PBEsol ΔSCF on r²SCAN+rVV10 geometries gives a surface Ir atom (bonded to O and 9 Ir, and to C of the adsorbate; 1.1 Å below the adsorbate-free surface's top heavy atom) beside intact adsorbed Co(CO)3(NO) on (111) surface of iridium with 25% of its fcc hollows occupied by oxygen in a 2×2 superstructure (surface coverage 0.98 nm⁻²) (remark: its lab check passed, but had no case like this; partly dissociated, with a bond stretched by over 18%; at best metastable, as a reacted form is lower) an Ir 4f7/2 core-level binding energy (CLBE, Fermi-level reference, aligned to one measured peak) of 60.82 eV and an Ir 4f7/2 CLS relative to the substrate component of 0.02 eV.